At the r²SCAN level, the (B<sub>Si</sub> + Cl<sub>C</sub>) complex in 4H-CSi (4H polytype, 0 charge state, C site with 4 Si neighbors at 1.88–1.90 Å and Si site with 4 C neighbors at 1.88–1.89 Å) (remark: such values missed their lab check; the frozen core may make Si's shifts 10 to 20% too large) shows an initial-state Si 2p binding-energy shift from the perfect crystal (one atom 2.8 Å from the defect's centre, the lower in value of 2 sorts there) of 0.92 eV, an initial-state Si 2p binding-energy shift from the perfect crystal (one atom 2.8 Å from the defect's centre, the higher in value of 2 sorts there) of 0.98 eV, an initial-state Si 2p binding-energy shift from the perfect crystal (mean over 2 atoms 3.1 Å from the defect's centre, the lower in value of 2 sorts there) of -0.08 eV, an initial-state Si 2p binding-energy shift from the perfect crystal (mean over 3 atoms 3.1 Å from the defect's centre, the higher in value of 2 sorts there) of 0.16 eV, an initial-state Si 2p binding-energy shift from the perfect crystal (one atom 3.2 Å from the defect's centre) of -0.70 eV and an initial-state Si 2p binding-energy shift from the perfect crystal (mean over 2 atoms 3.7 Å from the defect's centre, the lower in value of 2 sorts there) of -0.07 eV.